{"formula": "calcium peroxide", "sg": "C2/c, monoclinic", "xc": "hybrid DFT (HSE06)", "high-frequency dielectric constant": 2.97, "real part of the refractive index": 1.72, "birefringence": 0.165, "normal-incidence reflectivity from ε_∞": 0.071, "electronic polarizability [Å³ per formula unit]": 3.59, "measured": "CaO2 (tetragonal, I4/mmm): refractive index 1.895 (at 589 nm)"}
{"formula": "zinc blende aluminum antimonide", "case": "Al 2p3/2", "xc": "hybrid DFT (HSE06)", "BE relative to the VBM [eV]": 72.92}